- ordered RhBiSe$_{0.75}$S$_{0.25}$ (R3): r2SCAN minimum optical phonon frequency ω$_{min}$ at the Γ point (imaginary modes negative) 79.24 cm-1
- Cu$_{6}$SnWSe$_{4}$S$_{4}$ (Imm2), +0.8% (010) biaxial strain: PBEsol atomic volume 21 Å³/atom
- Ti$_{4}$RhPd (P4/mmm): AM05 calculated energy band gap 0.0 eV
- Na$_{2}$YAgI$_{5}$Br (P1): r2SCAN+D3(BJ)-ATM atomic volume 37 Å³/atom
- RuSi$_{2}$ (P4/mmm): SevenNet-l3i5 (machine-learned potential) minimum optical phonon frequency ω$_{min}$ at the Γ point (imaginary modes negative) 153.7 cm-1
- PbLaO2F (P21/m): PBEsol calculated lowest direct band-gap energy E$_{dir}$ 2.874 eV
- AgCa$_{2}$GaTe$_{4}$ (I-42m): r2SCAN calculated energy band gap 1.6 eV
- AgSb (P2$_{1}$/m): r2SCAN electronic density of states near the Fermi level (within about 0.2 eV) 0.381 states/eV per atom, mean Fermi velocity ⟨v$_{F}$⟩ 9.899 10⁵ m/s, unscreened plasma energy averaged over polarisation directions 7.504 eV, orientation-averaged ρλ product 10.08 10⁻¹⁶ Ω m²